With r2SCAN on r2SCAN+rVV10 geometries, we obtain for a free-standing (-111) film of 6 cation layers cut from monoclinic (P21/c) HfO2 (bare, doped with 1 Ba for Hf and 1 O vacancy per 44 Å² cell, dopants in the middle layers) (remark: not checked against measurements) a solution energy (taking up rock-salt BaO and giving off monoclinic HfO2) of 2.186 eV per Ba and a doping-induced change in vacuum-level offset (absolute value) of 0.36 eV.